Calculated properties

La3Rh2Pt2Ge4 (Immm, #71) by DFT-r2SCAN -> resistivity times mean free path along worst axis 38.0 ×10⁻¹⁶ Ω m²
BaLa2VO5 (Immm, #71) by r2SCAN+SOC -> magnetic anisotropy constant 0.038 MJ/m³, magnetic anisotropy energy 0.034 meV per magnetic atom
Ca4Mg3 (R-3, #148) by DFT-r2SCAN -> interband ε2 (3 eV) 4.2, interband ε2 (5 eV) 2.6
Sr4InGa3 (Pmm2, #25) by DFT-r2SCAN -> volume 32.6 Å³ per atom
TiZnSn (Amm2, #38) by DFT-r2SCAN -> absorption of a small sphere in water (400 to 700 nm) 13 μm²/μm³, absorption of a small sphere in water (700 to 1350 nm) 4.7 μm²/μm³
Er2Au (Pnma, #62) by DFT-r2SCAN -> states at the Fermi level per eV per atom of its element (Er 5d) 0.90, states at the Fermi level per eV per atom of its element (Au 5d) 0.075
CrFe3Ni12 (P4/mmm, #123) by DFT-r2SCAN -> states at the Fermi level 0.70 per eV per atom
LiAuI6 (P-1, #2) by r2SCAN+rVV10 shifted to the HSE06 gap -> refractive index at 589 nm (at 45° from c) 2.07, refractive index at 589 nm (at 28° from b) 2.63, refractive index at 589 nm (at 44° from a) 3.14